Simulation summary

## CaHfRuO6 in P-31c
r2SCAN results
calculated energy gap Eg in the insulating spin channel: 1.53 eV

## K2LiVAs2 in Ibam
r2SCAN+rVV10 results
calculated energy gap Eg in the insulating spin channel: 1.79 eV

## CeCu3Cl8 in C2/m
r2SCAN+rVV10 results
calculated energy gap Eg in the insulating spin channel: 2.04 eV

## Mn7BO12 in I4_1/acd
r2SCAN+U results
calculated energy gap Eg in the insulating spin channel: 4.11 eV

## Na5U2Cl12 in P-1
r2SCAN+U results
calculated energy gap Eg in the insulating spin channel: 4.48 eV

## Cs2RbAs2 in C2/c
r2SCAN+rVV10 results
calculated energy gap Eg in the insulating spin channel: 1.01 eV

## TlV2Cl8 in C2/m
r2SCAN+U+rVV10 results
calculated energy gap Eg in the insulating spin channel: 4.19 eV

## K6TaAs4 in P6_3mc
r2SCAN+rVV10 results
calculated energy gap Eg in the insulating spin channel: 1.57 eV

## Pu3Br7Cl in P3m1
r2SCAN+rVV10 results
calculated energy gap Eg in the insulating spin channel: 4.86 eV

## K3PaPu2Te6 in C2/m
r2SCAN+rVV10 results
calculated energy gap Eg in the insulating spin channel: 2.32 eV

## Rb2Np3RuO12 in R-3m
r2SCAN results
calculated energy gap Eg in the insulating spin channel: 1.11 eV

## K3Pu3SbSe8 in R-3m
r2SCAN+rVV10 results
calculated energy gap Eg in the insulating spin channel: 2.02 eV

## K2Pa2USe6 in C2/m
r2SCAN+rVV10 results
calculated energy gap Eg in the insulating spin channel: 2.92 eV

## Cs2CrI4 in I4/mmm
r2SCAN+U+rVV10 results
calculated energy gap Eg in the insulating spin channel: 4.09 eV

## CaYNiS3 in Cmcm
r2SCAN results
calculated energy gap Eg in the insulating spin channel: 1.35 eV

## Li2CrUS4 in P2/m
r2SCAN results
calculated energy gap Eg in the insulating spin channel: 2.80 eV

## MgV6O15 in Cm
r2SCAN+U results
calculated energy gap Eg in the insulating spin channel: 2.58 eV

## TmNiO3 in Pnma
r2SCAN+U results
remark: 4f levels left out
calculated energy gap Eg in the insulating spin channel: 2.86 eV

## Ag3NpF8 in I4/mmm
r2SCAN results
calculated energy gap Eg in the insulating spin channel: 2.50 eV

## Fr2CdZn3F12 in R-3m
r2SCAN results
calculated energy gap Eg in the insulating spin channel: 5.53 eV

## Ba2LuTcO6 in Fm-3m
r2SCAN results
calculated energy gap Eg in the insulating spin channel: 2.42 eV

## K4NaU3O12 in Im-3m
r2SCAN results
calculated energy gap Eg in the insulating spin channel: 2.50 eV

## RuCl2F5 in P-1
r2SCAN+rVV10 results
calculated energy gap Eg in the insulating spin channel: 0.20 eV

## KTi8O16 in P-1
r2SCAN+U results
calculated energy gap Eg in the insulating spin channel: 3.37 eV